r2SCAN meta-GGA predicts that AuLi4 (I4/mmm) has a near-Fermi-level density of states (DOS, window half-width ≈ 0.2 eV) of 0.342 states/eV per atom. LDA+SOC gives Ge3S2Se2Te2 (P3m1) (in the Sn3S2Se2Te2 lattice) a near-Fermi-level density of states (DOS, window half-width ≈ 0.2 eV) of 0.494 states/eV per atom. HSE06 hybrid DFT gives AgAl7 (Cmmm) (remark: doubtful) a near-Fermi-level density of states (DOS, window half-width ≈ 0.2 eV) of 0.287 states/eV per atom. r2SCAN meta-GGA gives YPt3Ge (P4mm) a near-Fermi-level density of states (DOS, window half-width ≈ 0.2 eV) of 0.410 states/eV per atom, a polarization-averaged intraband plasma energy of 4.775 eV, a free-carrier plasma energy in the ab plane of 4.333 eV, an unscreened plasma frequency along c of 5.554 eV, a mean ρ_0 × λ over crystal directions of 14.52 10⁻¹⁶ Ω m² and a basal-plane ρλ of 17.57 10⁻¹⁶ Ω m². HISS predicts that HfZrV2Ge2 (I4mm) has a near-Fermi-level density of states (DOS, window half-width ≈ 0.2 eV) of 0.352 states/eV per atom, a VRH shear modulus G of 96.47 GPa, a Hill-averaged Young's modulus of 243.9 GPa, an elastic stiffness constant C11 of 239.7 GPa, an elastic stiffness constant C12 of 178.1 GPa and an elastic stiffness constant C13 of 93.77 GPa. optPBE-vdW predicts that TiWC (P31m) has a near-Fermi-level density of states (DOS, window half-width ≈ 0.2 eV) of 0.513 states/eV per atom. AM05 gives Sr2Sc (R-3m) a near-Fermi-level density of states (DOS, window half-width ≈ 0.2 eV) of 2.225 states/eV per atom and an average v_F of 1.372 10⁵ m/s. r²SCAN+rVV10 gives D022 TaPt3 (I4/mmm) (on the lattice of VPt3) a near-Fermi-level density of states (DOS, window half-width ≈ 0.2 eV) of 0.343 states/eV per atom and an average v_F of 5.955 10⁵ m/s. r2SCAN meta-GGA gives TiCoIrAl (Pmmm) a near-Fermi-level density of states (DOS, window half-width ≈ 0.2 eV) of 0.328 states/eV per atom, an average v_F of 3.960 10⁵ m/s, a spin polarization P close to the Fermi level of 90.91 %, a largest single-site spin moment (m_max) of 1.298 μ_B, a polarization-averaged intraband plasma energy of 3.696 eV and a mean ρ_0 × λ over crystal directions of 18.86 10⁻¹⁶ Ω m². r2SCAN meta-GGA gives Hf3CN2 (P-62m) (on the lattice of Nb3CN2) a near-Fermi-level density of states (DOS, window half-width ≈ 0.2 eV) of 0.589 states/eV per atom, a polarization-averaged intraband plasma energy of 4.979 eV, a free-carrier plasma energy in the ab plane of 4.447 eV, an unscreened plasma frequency along c of 5.900 eV, a mean ρ_0 × λ over crystal directions of 9.029 10⁻¹⁶ Ω m² and a basal-plane ρλ of 12.11 10⁻¹⁶ Ω m². LDA (VWN) gives Sn2SSeTe2 (P3m1) a near-Fermi-level density of states (DOS, window half-width ≈ 0.2 eV) of 0.481 states/eV per atom. r2SCAN meta-GGA predicts that Sr2TiRuO6 (I4/m) has a near-Fermi-level density of states (DOS, window half-width ≈ 0.2 eV) of 0.212 states/eV per atom, a spin polarization P close to the Fermi level of -100 % and a largest single-site spin moment (m_max) of 1.250 μ_B.